Within HSE06 ΔSCF on r2SCAN+rVV10 geometries, an F atom (bonded to 2 Hf of the surface) of the adsorbed product of the step WF6 → WF5* + F* on bare monoclinic HfO2(-111) (coverage 0.76 per nm²) (remark: its lab check passed, but had no case like this; the product may have lower forms) is found to have a core-level F 1s binding energy (from the vacuum level of the adsorbate-free surface, calibrated to one measured line) of 689.29 eV.